clean Mo(110) surface, reaction Mo(NtBu)2(NMe2)2 → C12H29MoN4* + H* (by C-H scission; Mo(NtBu)2(NMe2)2 = bis(tert-butylimido)bis(dimethylamido)molybdenum), slab cell with a surface area of 1.54 nm²; optB88-vdW//r2SCAN+rVV10 (remark: r2SCAN+rVV10 missed its lab check on barriers; a lower path may exist); barrier height measured from the adsorbed state 0.82 eV; apparent activation energy relative to the separated reactants -3.83 eV
polar orthorhombic (Pca21) Hf$_{0.5}$Zr$_{0.5}$O$_2$ with Ce on 6.25% of the cation sites, epitaxial constraint: polar phase (111), biaxial strain +2%, orientation of lowest energy for this phase, 1 SQS, Hf$_{15}$Zr$_{15}$Ce$_2$O$_{64}$; r2SCAN+rVV10; effective coordination number of oxygen 3.3; mean bond distance of O to its bonded neighbours 2.156 Å
the gas-phase reaction AlHF2 → AlF2 + H; a collision-limit estimate on PBE0-D3(BJ) (remark: not checked against measurements); log10 of an upper bound on the high-pressure rate constant in s⁻¹ at 200 °C -20.8; log10 of an upper bound on the high-pressure rate constant in s⁻¹ at 300 °C -14.2; log10 of an upper bound on the high-pressure rate constant in s⁻¹ at 400 °C -9.7
isolated neutral Cr–I diatomic system, lowest-lying state found, unrestricted orbitals; scalar-relativistic r2SCAN; N↑ − N↓ at 1.5 Å separation 5; N↑ − N↓ at 1.6 Å separation 5; N↑ − N↓ at 1.8 Å separation 5; N↑ − N↓ at 2 Å separation 5; N↑ − N↓ at 2.2 Å separation 5
O(2×2)/Ru(0001) surface with hcp-site O at 1/4 ML coverage, C atom (bonded to H, O and C, and to Ru of the surface) of intact adsorbed butanal, 0.99 nm⁻² coverage; r2SCAN ΔSCF on r2SCAN+rVV10 geometries (remark: its lab check passed, but had no case like this); C 1s XPS peak position on a Fermi-referenced binding-energy scale calibrated with one measured line 284.49 eV
gas-phase ion-pair formation e⁻ + Zr(NMe2)2(OH)2 → Zr(NMe2)2(OH)⁺ + OH⁻ + e⁻; r2SCAN-D4//ωB97X-D3(BJ) (remark: not checked against measurements); thermochemical onset at 0 K 9.12 eV
Al$_3$Pd$_5$ in Pbam, geometry optimized at the r²SCAN level, axis convention c < a < b; r2SCAN + Boltzmann transport with a constant mean free path (remark: this method missed its lab check); apparent charge-carrier density from the modulus of the mean Hall constant at 295 K 1.50 ×10²² cm⁻³; Hall mobility per nm of mean free path at 295 K 2.38 cm2/V·s
rock salt AlN with Y on 25% of the cation sites, stress-free, one quasi-random Al36Y12N48 cell; r2SCAN+rVV10 (remark: this method missed its lab check); energy above the wurtzite phase 379.2 meV per formula unit
TiN in Fm-3m, in compression along [111], other stresses relaxed; r²SCAN; strain perpendicular to both the compression axis and [1$\bar{1}$0] at 0.8% axial shortening 0.2 %; strain perpendicular to both the compression axis and [1$\bar{1}$0] at 2% axial shortening 0.5 %; strain perpendicular to both the compression axis and [1$\bar{1}$0] at 4% axial shortening 1.1 %; strain perpendicular to both the compression axis and [1$\bar{1}$0] at 6% axial shortening 1.7 %; strain perpendicular to both the compression axis and [1$\bar{1}$0] at 8% axial shortening 2.3 %; strain perpendicular to both the compression axis and [1$\bar{1}$0] at 10% axial shortening 2.9 %
GaF$_3$ in the amorphous phase, reaction Ga* + 3 F* + HCl(g) → Ga vacancy + GaF2Cl(g) + HF(g) at a top Ga atom (originally bonded to 5 F), A = 1.39 nm² per surface cell; rev-vdW-DF2//r2SCAN+rVV10 (remark: r2SCAN+rVV10 missed its lab check on which materials etch; one site of one small amorphous model); overall ΔE per removed atom 2.05 eV
reaction Ti(N(CH3)2)* → Ti* + N(CH3)2* on Si-terminated C49-TiSi2(021) (axes a < c < b); r2SCAN+rVV10//rev-vdW-DF2 (remark: the same calculation in rev-vdW-DF2 missed its lab check); reaction barrier measured from the adsorbed reactant 1.38 eV
aqueous half-reaction [Co(OH)3(H2O)3] + H⁺ + e⁻ ⇌ [Co(OH)2(H2O)4]; r2SCAN-D4/SMD//B3LYP-D4 with 12 explicit outer waters (remark: the method's mean absolute error on like measurements is 0.30 V); E⁰ vs. standard hydrogen electrode 0.79 V
bixbyite Dy$_2$O$_3$, Si substituting for O; r²SCAN (remark: this charge state isn't settled; may be far off, from a poor partition); Bader charge of the Si atom in charge state +6 3.29 e; Bader charge of the Si atom in charge state +5 3.28 e; Bader charge of the Si atom in charge state +4 1.86 e; Bader charge of the Si atom in charge state +3 1.83 e; Bader charge of the Si atom in charge state 0 -0.74 e; Bader charge of the Si atom in charge state -2 -1.77 e
B1-phase AlN with Ca occupying 16.7% and Ta occupying 8.33% of cation sites, fully relaxed, single Al$_{36}$Ca$_8$Ta$_4$N$_{48}$ SQS; r²SCAN (remark: not checked against measurements); a 4.260 Å
bare, unpassivated (10$\bar{1}$0) AlN, C atom (in CH3AlCl; bonded to 3 H and Al) of reacted AlMe2Cl (split into CH3AlCl (on Al and N) and CH3 (on Al)), 1.08 nm⁻² coverage; r2SCAN ΔSCF on r2SCAN+rVV10 geometries (remark: its lab check passed, but had no case like this; other products may be lower); C 1s XPS peak position on a binding-energy scale zeroed at the adsorbate-free surface's vacuum level and calibrated with one measured line 288.36 eV
Si-I, Ta interstitial, global-minimum configuration found for each charge state; HSE (remark: a charge isn't stable at this strain); formation energy shift for q = -1 at E$_F$ = E$_V$ under +2% in-plane biaxial strain on (001), energetically preferred orientation -221 meV